Computed values

Formula	Space group	Theory	Result
HgBeS₂	No. 160	PBEsol on HSE06 bands + spin-orbit coupling	basal-plane hole mobility at room temperature 29.09 cm2/V·s; μh (∥ c, 300 K) 19.02 cm2/V·s; hole mobility along the stress direction at room temperature 19.02 cm2/V·s; average hole mobility perpendicular to the stress at room temperature 29.09 cm2/V·s
ordered In₀.₅Ga₀.₅N	No. 156	PBEsol on HSE06 bands + spin-orbit coupling	basal-plane hole mobility at room temperature 56.19 cm2/V·s; μh (∥ c, 300 K) 32.71 cm2/V·s; average hole mobility in the strained plane at room temperature 56.19 cm2/V·s; mobility of holes along the normal to the strained plane at room temperature 32.71 cm2/V·s